DFT results

MACE-MPA-0 (machine-learned potential) predicts that Ba2Bi2Zn (space group #36) has an enthalpy of formation of -0.7 eV/atom.

HISS+SOC gives As3BiSe6 (010) (space group #11) (film 5.7 angstroms in thickness) a conduction band minimum below the vacuum level of 4.8 eV.

hybrid DFT (HSE06) predicts that GePdZr (001) (space group #62) (film 3.8 angstroms in thickness) has a theoretical band gap of 0.0 eV.

DFT-PBEsol predicts that a neutral Nb vacancy defect (Vac_Nb) (site 2 of 2) in HfNb2O8Ti (space group #25) (24-site supercell, all Δμ = 0 relative to the elemental phases) has an E_form of 5.1 eV.

hybrid DFT (HSE06) predicts that Co4Ga3Ge (110) (space group #123) (film 6.0 angstroms in thickness) (remark: doubtful) has a WF of 4.3 eV.

optPBE-vdW gives Al10AsGa2P7Sb4 (space group #8) a mixing energy relative to GaAl5As4Sb2 and GaAl5P4Sb2 in the P3m1 structure of 3.178 meV/atom.

rMS-RPBEl predicts that an ultrathin sheet of I2Mg2Se (space group #166) (3-layer) has a conduction band minimum below the vacuum level of 3.0 eV.

N12 predicts that CuInSn (100) (space group #129) (film 6.7 angstroms in thickness) (remark: doubtful) has an average DOS within approximately ±0.2 eV of the Fermi level of 0.579 states/eV per atom.

r2SCAN+SOC gives Au6HgInMg4 (space group #10) (remark: doubtful: it includes the strain energy of another functional's geometry) an enthalpy of formation of -0.4 eV/atom.

HISS gives Br14Cs6Li9S (space group #8) a theoretical HOMO-LUMO gap of 3.086 eV and a maximum spin magnetic moment on a single atom of 0.600 μ_B.

hybrid DFT (HSE06) gives a Cl substitutional on Se (Cl_Se) (site 1 of 2) in Cu3PSSe3 (space group #8) (1 in every 12 substituted) a theoretical width of the largest electronic gap close to EF of 0.858 eV and a theoretical HOMO-LUMO gap of 0.000 eV.

PET-OMat-S (machine-learned potential) gives a neutral Ni vacancy defect (Vac_Ni) in NiPS (space group #29) (24-site supercell, all Δμ = 0 relative to the elemental phases) an E_form of 2.2 eV.

DFT (LDA) gives BaIn5Ir2 (100) (space group #71) (film 10.9 angstroms in thickness) a WF of 3.8 eV.

DFT-PBEsol gives a Ta substitutional on W (Ta_W) in triclinic CuO4W (1 in every 4 substituted) (remark: not the ground state) an average DOS within approximately ±0.4 eV of the Fermi level of 0.263 states/eV per atom, a spin polarization near the Fermi level of 1.46 % and a maximum spin magnetic moment on a single atom of 0.545 μ_B.

DFT (r2SCAN) predicts that a neutral Ir vacancy in HfIrCoAl (space group F-43m) (32-atom cell, from the pure elements) (remark: doubtful) has an E_form of 3.1 eV.

optB86b-vdW gives GeS4Sc5 (100) (space group #87) (film 8.2 angstroms in thickness) an average DOS within approximately ±0.2 eV of the Fermi level of 0.479 states/eV per atom.

hybrid DFT (HSE06) gives Ni4Ti (space group #87) an average volume per atom of 11 Å3/atom.

hybrid DFT (HSE06) gives a (111) film of Cs2MnBr6 (about 12 Å thick (on the ordered crystal's own axes), with K for the outermost Cs) a magnetization M of 0.3 Bohr magnetons per atom.

DFT-PBEsol predicts that a neutral Se vacancy in Zn3SSeTe (space group Imm2) (30-atom cell, from the pure elements) has an E_form of 3.5 eV.

MEAM (force field) predicts that the (110) surface of Fe4Pt5 (space group I4/mmm) (11.4 Å film) has a γ_surf of 2.5 J/m^2.

DFT-PBEsol predicts that C2Ge3 (110) (space group #44) (film 4.9 angstroms in thickness) (remark: doubtful) has a WF of 5.0 eV.

HISS gives BaNOY (110) (space group #29) (film 10.9 angstroms in thickness) a VBM depth below vacuum of 2.8 eV.

hybrid DFT (HSE06) predicts that a thin film exposing the (010) face of Cu5GePd6 (thickness ≈ 13 Å, indices referred to the ordered cell) has a theoretical band gap of 0.0 eV.

HISS predicts that Co3Fe5Pt2 (110) (space group #123) (film 7.7 angstroms in thickness) (remark: doubtful: it includes the strain energy of another functional's geometry) has a γ_surf of 2.2 J/m^2.

SevenNet-l3i5+D3(BJ) (machine-learned potential) predicts that Si substituting for In (site 2 of 2) in In3Al2As5 (space group I-4m2) (1 in 9) has a substitution energy E_sub of 0.4 eV.

HISS gives AuGaTiZn (space group #47) an average DOS within approximately ±0.4 eV of the Fermi level of 0.422 states/eV per atom.

DFT-PBEsol gives Ag2I4Mg (space group #121) a c33 of 17.73 GPa, a c44 of 9.08 GPa, a highest Gamma-point phonon wavenumber of the calculated cell of 253.6 cm^-1, a Poisson's ratio (Voigt–Reuss–Hill average) of 0.319, a vL (polycrystal) of 2.093 km s⁻¹ and a transverse wave speed cT in a polycrystalline solid of 1.080 km s⁻¹.

hybrid DFT (HSE06) gives an Os substitutional on Re (Os_Re) (site 2 of 3) in Cs4Re6Se13 (space group #15) (1 in every 12 substituted) (remark: doubtful: it includes the strain energy of another functional's geometry) a substitution energy E_sub of 1.5 eV.

DFT-PBEsol predicts that AlCa4Zn (110) (space group #123) (film 7.8 angstroms in thickness) (remark: doubtful) has an average DOS within approximately ±0.2 eV of the Fermi level of 0.834 states/eV per atom.

hybrid DFT (HSE06) predicts that a Pb substitutional on Bi (Pb_Bi) in Bi2Sb2Te3 (space group #166) (1 in every 8 substituted) (remark: doubtful: it includes the strain energy of another functional's geometry) has a substitution energy E_sub of 0.5 eV.

r2SCAN+rVV10 gives a F substitutional on O (F_O) (next to 1 Fe) in FeK2NaO3 (space group #67) (1 in every 12 substituted) a substitution energy E_sub of -1.0 eV.

HISS predicts that Ta4CoAl (space group P4/mcc) has an average DOS within approximately ±0.4 eV of the Fermi level of 0.536 states/eV per atom.